crystal	system	theory	remark	result
freestanding (-111)-oriented monoclinic ZrO2 (P21/c) thin film with a thickness of 6 cation layers	bare, doped with 1 Ca for Zr and 1 O vacancy per 44 Å² cell, dopants in the second cation layer	r2SCAN+rVV10	not checked against measurements; includes a move of the O vacancy to the surface	solution energy (taking up rock-salt CaO and giving off monoclinic ZrO2) 0.481 eV per Ca; change on doping in the vacuum-level step (face near the dopants minus far face) -0.67 eV
free-standing (0001)-cut membrane of corundum-structured Al2O3 (R-3c) comprising 7 cationic layers	indexed on a 4.8 × 4.8 × 13.0 Å cell, 2×2 cell, bare, doped with 2 Ca for Al and 1 O vacancy per 78 Å² cell, dopants in the middle layers	PBEsol on r2SCAN+rVV10 geometries	not checked against measurements; includes a lasting rearrangement of the host	solution energy (taking up rock-salt CaO and giving off corundum) 2.126 eV per Ca; magnitude of the change on doping in the vacuum-level step 0.39 eV
free-standing (101)-oriented anatase TiO2 film (I41/amd, 6 cation layers thick)	2×1 cell, bare, doped with 1 Ca for Ti and 1 O vacancy per 39 Å² cell, dopants in the second cation layer	r2SCAN on r2SCAN+rVV10 geometries	not checked against measurements	solution energy (taking up rock-salt CaO and giving off rutile TiO2) 1.350 eV per Ca; change on doping in the vacuum-level step (face near the dopants minus far face) -0.04 eV